Simulation summary

Compound & System & Functional & Remark & Result \\
\hline
m-HfO$_2$ & (S$_\text{O}$–H$_\text{i}$) defect complex, on the O site with 3 Hf neighbours at a mean 2.08 Å, net spin 0 μB at charge +3 and 1 μB at charge +2 & HISS & it has rearranged away from the named sites; a lower electronic state was found; one charge is never the lowest (negative U); such values missed their lab check & E$_{em}$ for electron capture at q = +3 (vertical, if radiative) 1.18 eV; vertical electron photoionization energy of the defect in charge state +2 6.40 eV \\
α-cristobalite SiO2(101) with 4.9 single silanols per nm² & band of the Mo-O stretch of O bonded to Mo (the higher in wavenumber of 2 such; one mode per cell) at the reacting site after the step O-SiMe3* + MoO2Cl2 → O-MoO2Cl* + SiMe3Cl (earlier: SiMe3(NMe2) binds at O-H and loses NMe2 as HNMe2), 1.6 nm² cell & r2SCAN+rVV10 & not checked against measurements; the product may have lower forms & IR band intensity per simulation cell (electric field along the surface normal) 360 km/mol \\